DFT results

formula & symmetry & method & computed E_g,dir − E_g (GLLB-SC) [eV] \\
\hline
trigonal BaAs2O6 & #162 & GLLB-SC & 0.24 \\
rhombohedral Co3Ga3O8 & #166 & GLLB-SC & 0.00 \\